| compound | theory | remark | result |
|---|---|---|---|
| Mo(CO)6 adsorbed on the Mo (110) facet | rev-vdW-DF2 | - | adsorption zero-point energy difference, adsorbed minus free state -0.11 eV; q_Bader(ads) -3.26 e; ΔΦ_ads at an area of 1.75 nm² per adsorbate 0.27 eV; highest adsorbate normal-mode frequency (harmonic approximation) 2017 cm⁻¹ |
| CH2ICHO adsorbed on the Ru (0001) facet | rev-vdW-DF2 | some starts fell apart, so it may be short-lived | adsorption zero-point energy difference, adsorbed minus free state -0.01 eV; q_Bader(ads) -0.52 e; ΔΦ_ads at an area of 1.02 nm² per adsorbate -0.80 eV; highest adsorbate normal-mode frequency (harmonic approximation) 3021 cm⁻¹ |
| MoO2 adsorbed on Si-terminated hexagonal MoSi2(10-11) | rev-vdW-DF2 | - | adsorption zero-point energy difference, adsorbed minus free state 0.06 eV; q_Bader(ads) -1.82 e; ΔΦ_ads at an area of 1.07 nm² per adsorbate -0.07 eV; highest adsorbate normal-mode frequency (harmonic approximation) 625 cm⁻¹ |